Calculated properties

Q: What does DFT (PBEsol) give for Cd3SSe2 [Cc, monoclinic]?
A: The cell volume per atom is 27.0 Å³ per atom.

Q: What does DFT (r2SCAN) give for AsIn6P4Sb [C222, orthorhombic]?
A: The cell volume per atom is 27.6 Å³ per atom.